DFT results

| formula | system | theory | remark | formation energy from the elements [eV atom⁻¹] |
|---|---|---|---|---|
| Ga2TeSe | 2D slab | r2SCAN+D3(BJ) | doubtful: it includes the strain energy of another functional's geometry | -0.48 |